Within r2SCAN, the point defect Ni_Hg in hexagonal mercuric oxide (1 of 12 replaced) (remark: doubtful: it includes the strain energy of another functional's geometry) is found to have an energy of substitution of -0.42 eV.

The point defect Mg_Ag in Co2AgAl (space group P-6m2, #187) (1 of 9 replaced) was studied in PET-OMat-S (machine-learned potential), where its energy of substitution equals -1.02 eV.

Within PET-MAD-S 1.6 (machine-learned potential), Ge substituting for Ga (12-fold site) in SrCoGa5 (space group P4/mmm) (1 in 20) is found to have an energy of substitution of -0.07 eV.

The point defect Nb_Mo (next to 8 Mo and 4 Ni) in Mo6PtNi (space group P4/mmm, #123) (1 of 24 replaced) was studied in r2SCAN, where its energy of substitution equals -0.03 eV.

Within HSE06, the point defect In_Ni (site 2 of 2) in La4Ni3O8 (La438) (space group I4/mmm, #139) (1 of 6 replaced) (remark: doubtful: it includes the strain energy of another functional's geometry) is found to have an energy of substitution of -1.95 eV.

Pb substituting for Ga in Ga6Ge5 (space group R-3c) (1 in 36) was studied in MACE-MPA-0 (machine-learned potential), where its energy of substitution equals 0.54 eV.

The point defect Zn_Ni in delta-Al3Ni2 (1 of 12 replaced) was studied in MACE-MPA-0 (machine-learned potential), where its energy of substitution equals 1.58 eV.

Br substituting for Te in Y5Ni2Te (space group Fmmm) (1 in 4) was studied in SevenNet-0 (machine-learned potential), where its energy of substitution equals 1.11 eV.